DFT results

Calculations on TiS on Ge(110) with r²SCAN with HSE06 band edges (remark: this method failed its lab check) yield an electron injection barrier of 0.47 eV and a hole injection barrier of 0.19 eV.
Calculations on Im-3m Ta(110) on Fm-3m LaP(100) with r²SCAN+rVV10 yield a shortest interatomic distance across the interface of 2.49 Å and an interface dipole Δ of 1.60 eV.
With DFT-r2SCAN, we obtain for Be3Ir on a-HfO2 (remark: a learned potential made the glass) a separated-electrode WF of 3.943 eV and an unrelaxed interfacial separation energy per unit area of 3.764 J/m².
With r²SCAN+rVV10, we obtain for a NbIr3 (110) (Pm-3m)/SrMg2As2 (0001) (P-3m1) junction (remark: this method failed a lab check: work of separation) a work per unit area to separate the interface into two free surfaces of 3.00 J/m².
With r²SCAN+rVV10, we obtain for a silver (110) (Fm-3m)/In4Sn3O12 (001) (P-1) junction (remark: this method failed a lab check: work of separation) a work per unit area to separate the interface into two free surfaces of 1.23 J/m².
Calculations on largely disordered AgZn on a-Al2O3, with 4.5 O/nm² at the interface with DFT-r2SCAN (remark: a learned potential made the glass; this method failed its lab check) yield an effective work function (EWF) of 5.447 eV.
Calculations on the MoTeSe/zirconium disulfide vdW heterojunction with r²SCAN+rVV10 with HSE06 band edges (remark: this method failed a lab check: barrier for holes) yield a VBM of ZrS2 relative to MoTeSe of -1.136 eV.
With r²SCAN+rVV10 with HSE06 band edges, we obtain for the yttrium oxyfluoride (0001)–cadmium (0001) interface an electron injection barrier of 2.62 eV.
Calculations on largely disordered Mg3V on a-HfO2 with DFT-r2SCAN (remark: a learned potential made the glass) yield a separated-electrode WF of 3.554 eV and an unrelaxed interfacial separation energy per unit area of 2.488 J/m².
With r²SCAN with HSE06 band edges, we obtain for crystalline W3MoN4 on a-ZrO2, with 4.5 O/nm² at the interface (remark: a learned potential made the glass; doubtful) a hole injection barrier of 3.235 eV.
Calculations on a β-(Al0.25Ga0.75)2O3/β-Al1.25In0.25Ga0.5O3 heterostructure on a (010) β-(Al0.25Ga0.75)2O3 substrate with a dielectric-dependent hybrid + SOC (remark: this method failed a lab check: barrier for holes) yield a VBM of β-(Al0.25Ga0.75)2O3 relative to β-Al1.25In0.25Ga0.5O3 of 0.186 eV.
Calculations on Pt3Bi on amorphous ZrO2 with DFT-r2SCAN (remark: a learned potential made the glass) yield a separated-electrode WF of 4.215 eV and an unrelaxed interfacial separation energy per unit area of 0.568 J/m².
Calculations on the molybdenum dioxide (100)–osmium (0001) interface with r²SCAN+rVV10 yield a reversible work per unit area to separate the interface into two free surfaces of 2.08 J/m², a work of adhesion (capped at twice the metal surface energy) of 2.08 J/m², a contact angle θ of 115 ° and a metal–substrate distance of 1.96 Å.
With r²SCAN+rVV10, we obtain for a diiron boride (211) (I4/mcm)/silicon (110) (Fd-3m) junction (remark: this method failed a lab check: work of separation) a work per unit area to separate the interface into two free surfaces of 3.21 J/m².
With DFT-HSE06, we obtain for F-43m InAs(110) on F-43m InP(110) a VBM of InAs relative to InP of 0.43 eV.
Calculations on HfSi on Si(001), with segregated Sn with r²SCAN with HSE06 band edges (remark: this method failed its lab check) yield an electron injection barrier of 0.33 eV and a hole injection barrier of 0.79 eV.
With r²SCAN+rVV10, we obtain for the lanthanum oxide (0001)–lanthanum (001) interface a metal–substrate distance of 2.29 Å.
With HSE06 + SOC, we obtain for an InAlP (In content 87.5%)/InAsP (P content 87.5%) heterostructure on a (001) InP substrate a CBM of InAs0.125P0.875 relative to In0.875Al0.125P of -0.225 eV, a VBM of In0.875Al0.125P relative to InAs0.125P0.875 of -0.114 eV, a theoretical energy gap of In0.875Al0.125P of 1.573 eV and a theoretical energy gap of InAs0.125P0.875 of 1.234 eV.
With r²SCAN+rVV10 with HSE06 band edges, we obtain for InGaP2 (112) (P-4m2) [zincblende (110)] on top of KPrS2 (10-14) (R-3m) (remark: 4f levels left out) a VBM of InGaP2 relative to KPrS2 of 1.15 eV and a CBM of InGaP2 relative to KPrS2 of -0.14 eV.
Calculations on crystalline W3Lu on a-Al2O3 with DFT-r2SCAN (remark: a learned potential made the glass; this method failed its lab check) yield an effective work function (EWF) of 4.044 eV.
Calculations on gadolinium hexaboride in contact with SiGe (110) with r²SCAN with HSE06 band edges (remark: this method failed its lab check; 4f levels left out) yield an electron injection barrier of 0.56 eV and a hole injection barrier of 0.48 eV.
Calculations on ZrGa in contact with diamond (100) with r²SCAN with HSE06 band edges (remark: this method failed its lab check) yield an electron injection barrier of 3.95 eV and a hole injection barrier of 1.35 eV.
With r²SCAN+rVV10, we obtain for a zinc germanium arsenide (100) (I-42d)/zinc selenide (100) (F-43m) junction, coincidence cell 2 a reversible work per unit area to separate the interface into two free surfaces of 1.51 J/m², a shortest interatomic distance across the interface of 2.38 Å and an interface dipole Δ of 0.07 eV.
With r²SCAN+rVV10, we obtain for a Ti5Te4 (110) (I4/m)/Ba2NF (10-14) (R-3m) junction a shortest interatomic distance across the interface of 1.81 Å and an interface dipole Δ of 2.57 eV.
Calculations on AlP0.625Sb0.375/Al0.3125Ga0.6875As on Al0.625Ga0.375As(001) with HSE06 + SOC yield a CBM of Al0.3125Ga0.6875As relative to AlP0.625Sb0.375 of 0.254 eV, a VBM of AlP0.625Sb0.375 relative to Al0.3125Ga0.6875As of 0.124 eV, a theoretical energy gap of AlP0.625Sb0.375 of 1.325 eV and a theoretical energy gap of Al0.3125Ga0.6875As of 1.704 eV.
With r²SCAN+rVV10, we obtain for P21/c La2Si2O7(011) on Pm-3m LaAlO3(110) a work per unit area to separate the interface into two free surfaces of 1.22 J/m², a shortest interatomic distance across the interface of 1.87 Å and an interface dipole Δ of -3.42 eV.
Calculations on platinum digermanide in contact with β-Ga2O3 (001) with DFT-r2SCAN yield a γ_int of 1.19 J/m².
With DFT-r2SCAN, we obtain for nickel monosilicide in contact with silicon (111), with segregated H a γ_int of 1.20 J/m².
With r²SCAN with HSE06 band edges, we obtain for aluminum in contact with Cd2SeTe (001) (remark: this method failed a lab check: a barrier's change between two contacts on one III–V crystal; this method failed a lab check: a barrier's change between two nitrides or other such compounds on Si or Ge) an electron injection barrier of -0.09 eV and a hole injection barrier of 1.19 eV.
Calculations on P63/mmc Hf(0001) on P63/mmc Dy(0001) with r²SCAN+rVV10 yield a work per unit area to separate the interface into two free surfaces of 2.97 J/m², a shortest interatomic distance across the interface of 3.04 Å and a contact potential difference of 1.26 eV.
Calculations on a cadmium selenide (10-10) (P63mc)/cadmium sulfide (10-10) (P63mc) junction with r²SCAN+rVV10 yield a work per unit area to separate the interface into two free surfaces of 0.99 J/m², a shortest interatomic distance across the interface of 2.53 Å and an interface dipole Δ of 0.07 eV.
Calculations on crystalline V3TiN4 on a-HfO2 with DFT-r2SCAN (remark: a learned potential made the glass) yield a separated-electrode WF of 3.219 eV and an unrelaxed interfacial separation energy per unit area of 1.498 J/m².